First-principles data

Crystal	Space group	Functional	E_form [eV/atom]
GeNbTe6	C2/m, no. 12	r2SCAN+rVV10	-0.23
NaBa2TcH6	Fm-3m	r²SCAN	-0.51
TlPbDyBr6	P-31c, no. 163	r2SCAN+rVV10	-1.49
CsTb2Ag3Se5	Cmcm, no. 63	r2SCAN+rVV10	-1.33
Zr5Rh2In4	Pbam, no. 55	r²SCAN	-0.65
La4C2Se	R-3m, no. 166	r2SCAN+rVV10	-0.79
Sr4SbSe2Cl	I4/mmm, no. 139	r2SCAN+rVV10	-2.11
Nb10Ge6N	P-31m, no. 162	r²SCAN	-0.65
KCuP3O9	P1, no. 1	r2SCAN+U	-2.25
NaMgIrH6	P-43m	r²SCAN	-0.47
K2TlCeCl6	P21/c, no. 14	r2SCAN+U	-2.21
FeNi2	Cmcm, no. 63	r²SCAN	-0.10
Bi6FeP2O14F2	C2/c	r2SCAN+U	-1.87
NH4PO2N2H4	P21/c, no. 14	r2SCAN+rVV10	-0.83
ZnNiFeO(PO4)2	Pnma, no. 62	r2SCAN+U	-1.95
Sc5CoAl4	P4/mmm, no. 123	r²SCAN	-0.46